Computed values

compound & space group & system & functional & remark & result \\
\hline
gaseous Sn(tBu)(NMe2)3⁻ & - & doublet, anion of: (tert-butyl)tris(dimethylamido)tin & ωB97X-D3(BJ) & - & Sn-C distance (center to ligand) 2.222 Å; shortest Sn-N distance (center to ligand) 2.088 Å; longest Sn-N distance (center to ligand) 2.210 Å; smallest C-Sn-N angle 99 degrees; largest C-Sn-N angle 102 degrees; smallest N-Sn-N angle 90 degrees \\
otherwise H-passivated 4H-SiC(0001) surface with bilayer-high steps & - & reaction C2H2(g) → C2H2* (addition to dangling bonds; one C atom bonds to each site) at two neighbouring atoms of a step's edge (bare C and bare C), 2.62 nm² surface cell & HSE06-D3(BJ)//r²SCAN+rVV10 & not checked against measurements & adsorption energy before reaction (negative if bound) -0.26 eV; reaction energy (from the separated reactants to the product) -4.37 eV \\
dissociation of adsorbed Co(CH$_{3}$C(O)CHC(CH$_{2}$)O)(acac) into Co(acac)* and CH$_{3}$C(O)CHC(CH$_{2}$)O* on Co(0001) & - & acac: acetylacetonate & rev-vdW-DF2 & this method missed its lab check; no saddle, and the path may rise further & energy of the proposed path's top above the adsorbed reactant 0.75 eV \\
TiO$_{2}$ (anatase, 8 f.u. cell, 3 Hf in place of Ti) & - & single SQS, zero stress, space group P2, ideal anatase axes with a ≤ b & PBEsol & not checked against measurements; the cell is polar, so this may be a frozen ferroelectric's response; includes local shifts around the defects & ionic polarization from formal charges 1.2 μC/cm² \\
thermal ALD of Rh on Rh(211) from Rh(C2H4)2(acac), then O3, then H2 & - & doses: 10 Pa for 2 s then 100 Pa for 10 s then 100 Pa for 10 s, with 5 s purges, acac: acetylacetonate & a mean-field microkinetic model on RPBE//rev-vdW-DF2 (worse than guessing on published processes) & this model missed its lab check; every site acts as a step edge in the model; the model has no sink for the precursor's carbon, so any that stays limits growth; saturation is unsure, as dense layers rebuild the surface; no growth of Rh; that may be false, as this functional puts deposition too far uphill & net Rh growth per cycle (100 °C) 0.030 atoms/nm²; net Rh growth per cycle (200 °C) 0.041 atoms/nm²; net Rh growth per cycle (300 °C) 0.052 atoms/nm² \\
amorphous SiO2 with 4.1 OH per nm² & - & O atom (in a molecule with no bond to the surface; bonded to H and C; accepting an H bond from O, donating an H bond to O) of intact adsorbed MeOH, coverage 0.69 per nm² & PBEsol ΔSCF on r²SCAN+rVV10 geometries & not checked against measurements; one small patch, and a learned potential made the glass; the surface is metastable, as it has a lower form & core-level O 1s binding-energy shift (relative to O bonded to H and C in gaseous MeOH) -0.39 eV \\
the gas-phase dissociation iPr-amd → (CH3)2CHNC(CH3)N + iPr & - & parent molecule: the neutral radical of the N,N'-diisopropylacetamidinato ligand & ωB97M-V//ωB97X-D3(BJ) & not checked against measurements & bond dissociation energy at 0 K 3.14 eV \\
amorphous oxide with a metal composition of In:Ga:Zn = 2:1:2 & - & In atom (bonded to 5 O and 1 H; to 6 O without the defect; 2.16 Å from the defect) at an O vacancy holding one H (charge +1; as H on metal; the missing O was bonded to 2 In, 1 Ga and 1 Zn; nearest metals Zn at 1.9 Å, In at 2.2 Å, Ga at 2.4 Å, In at 2.6 Å and Zn at 3.1 Å) & r2SCAN & not checked against measurements; a learned potential made the glass; without the cell's charged background, about 0.2 eV higher per unit of positive charge; with the core hole its sign may differ & initial-state In 1s binding-energy shift (relative to its element's mean in the defect-free film) 0.58 eV; initial-state In 1s binding-energy shift (relative to the same atom without the defect) 0.40 eV \\
uncovered (111) face of aluminum & - & F atom (in F5W; bonded to W; one of 3 alike) of reacted WF6 (split into F5W (on Al) and F (on Al)), coverage 0.91 × 10¹⁴ cm⁻² & RPBE ΔSCF on r²SCAN+rVV10 geometries & its lab check passed, but had no case like this; other products may be lower & core-level F 1s binding energy (from the Fermi level, calibrated to one measured line) 684.27 eV \\
layered hexagonal (held flat) GaN with Ca on 4.17% of the cation sites and Hf on 4.17% of the cation sites & - & stress-free, one quasi-random Ga44Ca2Hf2N48 cell & r²SCAN+rVV10 & - & effective coordination number of Ga 3.6; mean bond length of Ga 1.952 Å; effective coordination number of Ca 4.6; mean bond length of Ca 2.249 Å; effective coordination number of Hf 4.6; mean bond length of Hf 2.089 Å \\
normal spinel MgAl$_{2}$O$_{4}$ & - & Ge substitutional on Al, dopant-favourable growth limit, (Δμ_Ge, Δμ_Al) = (0, -4.13) eV with respect to the elements & r²SCAN with HSE06 band edges & not checked against measurements & formation energy with Fermi level at valence band top (charge +1) -3.44 eV; formation energy with Fermi level at valence band top (charge 0) 2.38 eV; formation energy with Fermi level at valence band top (charge -1) 7.48 eV; formation energy with Fermi level in mid gap 0.15 eV \\
hcp Ru(0001) / melt-quenched W$_{2}$C (thickness ≈ 10 Å) / hcp Ru(0001) trilayer & - & most stable of 3 small samples, stacking sequence given bottom to top, close-packed rows aligned & r2SCAN & a learned potential made the glass; the film has reacted with the leads & net Bader charge per area of the lower Ru -0.3 e/nm²; net Bader charge per area of the W2C 2.5 e/nm²; net Bader charge per area of the upper Ru -2.2 e/nm² \\
diffusive transport of oxygen along the Σ5[001](310) symmetric tilt GB in molybdenum (bcc) & - & - & RPBE & the same calculation in r2SCAN missed its lab check; the saddle lies below the minimum in this method, so it's no true barrier & activation energy in the easiest direction minus the bulk's 0.82 eV; activation energy in the easiest direction minus the bulk's, plus the segregation energy -1.24 eV \\
gas-phase reaction TaCl4(NHiPr) → TaCl4 + NHiPr & - & - & a collision-limit estimate on ωB97M(2)//PBE0-D3(BJ) & not checked against measurements & log10 of an upper bound on the high-pressure rate constant in s⁻¹ (200 °C) -18.7; log10 of an upper bound on the high-pressure rate constant in s⁻¹ (300 °C) -12.0; log10 of an upper bound on the high-pressure rate constant in s⁻¹ (400 °C) -7.2 \\
added Cu atom in a-As$_{2}$Se$_{3}$ & - & charge state -1, ground-state site in each structural model, averaged over models & r2SCAN & this method missed its lab check; a learned potential made the glass; the guest binds to a flaw of the glass in some cells & distance from Cu to its nearest atom 2.34 Å \\
gas-phase reaction Nb((CH3)3CN)(N(CH3)2)3 → Nb((CH3)3CN)(N(CH3)2)2 + N(CH3)2 & - & - & optB88-vdW//PBE0-D3(BJ) & not checked against measurements & reaction enthalpy at 298 K 345.0 kJ/mol \\
isolated system of one neutral magnesium atom and one neutral platinum atom & - & lowest electronic state found, relative to the separated-atom limit & scalar-relativistic CCSD(T) & not checked against measurements; lacks spin-orbit coupling, which matters here & interaction energy (1.6 Å apart) 5.866 eV; interaction energy (1.8 Å apart) 0.726 eV; interaction energy (2 Å apart) -1.391 eV \\
the gas-phase dissociative electron attachment e⁻ + As(OMe) → As + OCH3⁻ & - & - & CCSD(T)//ωB97X-D3(BJ) & not checked against measurements & thermochemical threshold energy at 0 K 1.11 eV \\
F-terminated amorphous Al$_{2}$O$_{3}$ (7.2 F nm⁻²) & - & reaction F* + HfCl4 → Cl* + HfFCl3, 1.11 nm² supercell & r²SCAN+rVV10 & this method missed its lab check on barriers; a higher saddle may lie on the way; a lower path may exist; one patch of a glass that a learned potential made; other bonds change too; the saddle may be that of another motion; the slab has a lower form & transition-state energy (relative to the separated reactants) -0.73 eV \\
orthorhombic Si$_{2}$N$_{2}$O & Cmc2$_{1}$, No. 36 & Cu substitutional on Si, charge -2, spin 1/2, about C1 symmetry, nucleus: O with 1 Si at 1.57 Å and 1 Cu at 1.85 Å, 1.85 Å from the atom with the most spin & HSE06 & - & principal ¹⁷O hyperfine value (smallest in size) -24.0 MHz; principal ¹⁷O hyperfine value (middle in size) -25.2 MHz; principal ¹⁷O hyperfine value (largest in size) -53.5 MHz; core-polarization part of the isotropic ¹⁷O hyperfine coupling 6.78 MHz \\
a-WO$_{3}$ with 4.1 OH/nm² (W native oxide model) & - & reaction HfCpCl3 → Hf(C5H5)Cl2* + Cl* (HfCpCl3 = trichloro(cyclopentadienyl)hafnium), in-plane cell area 1.46 nm², pressure of the gas 10 Pa & transition-state theory on ωB97M-V//r²SCAN+rVV10 & r2SCAN+rVV10 missed its lab check on sticking probabilities; one patch of a glass that a learned potential made; with estimated vibrations & log10 of the rate constant of the reaction from the adsorbed state in s⁻¹ (250 °C) -1.2 \\
Se vacancy in free-standing monolayer 2H-WSe$_{2}$ under 4% biaxial tensile strain & - & - & HSE06 & may be a broken-symmetry spin state; such sites, shapes and spins missed their lab check & net spin moment (charge -1) 1 μB \\
CH3CH(CH2)CH3 group transfer from adsorbed Al(CH3CH(CH2)CH3)Cl2 to the Al-terminated Al3Ti(110) surface leaving adsorbed AlCl2 & - & - & optB88-vdW//rev-vdW-DF2 & the same calculation in rev-vdW-DF2 missed its lab check; the saddle has no imaginary mode on a rigid slab & activation barrier from the adsorbed reactant 0.49 eV; energy of the transition state relative to the gas-phase reactant -1.44 eV \\
Ti2N & P42/mnm & interstitial Al & optB86b-vdW on r²SCAN geometries & not checked against measurements & solution energy (against bulk Al) 4.36 eV \\